Calculated properties

Calculations on Fe₂BiLaO₆ in Imm2, no. 44 with r²SCAN+U yield a calculated density of 7.59 g/cm3. With DFT (r2SCAN), we obtain for VF₃ in P4₂/mnm, no. 136 an E_f of -3.2 eV per atom. In experiments on VF3 (R-3c), the formation enthalpy is -1297 kJ/mol (298.15 K). Calculations on Y₃PS₃ in R3c, no. 161 with hybrid DFT (HSE06) yield a calculated band gap Eg of 1.6 eV. Calculations on TeOBrCl₃ in P1, no. 1 with optB86b-vdW yield a net spin moment of 0.0 μB/atom. Calculations on BiYS₃ in Pnma, no. 62 with HSE06+D3 yield a calculated band gap Eg of 2.4 eV. Calculations on PbF₂ in Fm3̄m, no. 225 with DFT (r2SCAN) yield a calculated density of 7.85 g/cm3 and a cohesive energy per atom of 4.08 eV per atom. Measurements on it find a density of 7.79 g/cm³ (fluorite, 300 K, X-ray density). Measurements on PbF2 (phase not stated) find a cohesive energy of 244.2 kcal/mol (experimental atomization energy per formula unit). With DFT (PBE), we obtain for α-cristobalite SiO₂ in P4₁2₁2, no. 92 a calculated density of 2.17 g/cm3, a signed distance to the hull of all other phases (positive above) of -337 meV per atom and a cohesive energy per atom of 6.38 eV per atom. In experiments on it, the density is 2.26 g/cm³ (cristobalite, X-ray density, phase in fly ash sintered at 1200 C, X-ray diffraction) and the cohesive energy is 1855.3 kJ/mol (α-cristobalite, 298 K, enthalpy of atomisation from thermochemical data). With DFT (r2SCAN), we obtain for GaNi₄Mn₂Ge in P4/mmm, no. 123 a largest local moment of 3.61 μ_B, a magnetisation μ0M of 1.13 T, a Fermi-level spin polarization magnitude of 6 % and an energy gain of the FM state over the most stable alternative spin configuration of 62 meV per magnetic atom. With DFT (r2SCAN), we obtain for In₂VTi in P4/mmm, no. 123 an E_f of -0.1 eV per atom. Calculations on matlockite-type LaOCl with hybrid DFT (HSE06) yield a net spin moment of 0.0 μB/atom. Calculations on WTa₂TiN₄ in P6̄m2, no. 187 with DFT (r2SCAN) (remark: the magnetic order is undecided) yield a net spin moment of 0.0 μB/atom. Calculations on Re₂MnO₆ in C2/m, no. 12 with r²SCAN+U (remark: the magnetic order is undecided) yield a largest local moment of 4.15 μ_B, a magnetisation μ0M of 0.57 T, a Fermi-level spin polarization magnitude of 71 % and an energy gain of the FM state over the most stable alternative spin configuration of 3 meV per magnetic atom. Calculations on spinel LiTi2O4 in Fd-3m with DFT (r2SCAN) yield a calculated density of 3.76 g/cm3, a signed distance to the hull of all other phases (positive above) of -14 meV per atom, a cohesive energy per atom of 6.28 eV per atom and a density of states at the Fermi energy of 0.27 per eV per atom. Calculations on CeLi₈C in P4/nmm, no. 129 with DFT (r2SCAN) yield an atomic volume of 21 Å³ per atom. Calculations on Cr₂NdBaO₆ in P4/mmm, no. 123 with DFT (PBE) yield an atomic volume of 12 Å³ per atom. With GW (G0W0 from r²SCAN), we obtain for ScOI in Pmmn, no. 59 a calculated band gap Eg of 4.4 eV. Calculations on Mg2ZnP2 in Cm with HSEsol yield a calculated band gap Eg of 1.6 eV. Calculations on SbOF in C222 with DFT (PBE) yield a calculated density of 5.92 g/cm3, a signed distance to the hull of all other phases (positive above) of 124 meV per atom and a cohesive energy per atom of 3.98 eV per atom. Calculations on Mn₂SiO₄ in Pnma, no. 62 with hybrid DFT (HSE06) yield a calculated minimum direct energy gap of 3.78 eV and a calculated density of 4.13 g/cm3. Measurements on Mn2SiO4 (Pnma) find a density of 4.043 g/cm³ (tephroite). With DFT (PBE), we obtain for RuCrAs in Pnma, no. 62 an atomic volume of 15 Å³ per atom. With r²SCAN+rVV10, we obtain for BaNaTeF in P4/nmm, no. 129 an E_f of -2.5 eV per atom. Calculations on Ca2LuRuO6 in Pna21 with DFT (r2SCAN) yield a calculated band gap Eg of 1.4 eV. Calculations on TaLaN₃ in Pbam, no. 55 with hybrid DFT (HSE06) yield a calculated minimum direct energy gap of 0.81 eV. With DFT (PBE), we obtain for CuOs₃Ta₄ in Im3̄m, no. 229 a calculated density of 17.61 g/cm3, a signed distance to the hull of all other phases (positive above) of 118 meV per atom, a cohesive energy per atom of 7.81 eV per atom and a density of states at the Fermi energy of 1.02 per eV per atom.